{"formula": "Mg₃ZnV₂O₈", "sg": "R3̄m", "case": "uniaxial strain ε = -1.2% along [0001]", "xc": "r²SCAN", "maximum spin magnetic moment on a single atom [μB]": 1.033, "strain energy E_s [meV/atom]": 1.186, "uniaxial tensile stress (negative in compression) [GPa]": -2.795}
{"formula": "beta-AgGaO₂", "xc": "B1WC", "photon energy at which the absorption coefficient reaches 10 μm⁻¹ [eV]": 3.501, "spectral reflectance at 589 nm [%]": 12.52, "589 nm refractive index": 2.057, "optical extinction coefficient at a wavelength of 589 nm": 0.245, "193 nm refractive index": 1.997, "optical extinction coefficient at a wavelength of 193 nm": 0.547}
{"formula": "Ru₂O₂BrCl₃", "sg": "C2", "xc": "r2SCAN+rVV10", "formation energy per atom [eV atom⁻¹]": -0.95}
{"formula": "Hg₃PbS₂Se₂", "sg": "Cmm2", "xc": "PBEsol", "computed VBM–CBM gap [eV]": 0.50}